[r2SCAN+rVV10] titanium-doped wurtzite ZnO (4.17% of the cation sites) with 4.17% compensating cation vacancies, σ = 0, Zn44Ti2O48 SQS (one configuration), homogeneous P reversal, wurtzite → h-BN-like → inverted wurtzite (remark: this method missed its lab check; real films switch at far lower fields): Ec (intrinsic, max. path slope, forward) = 10.4 MV/cm, homogeneous-switching coercive field from the path's steepest slope, backward = 10.4 MV/cm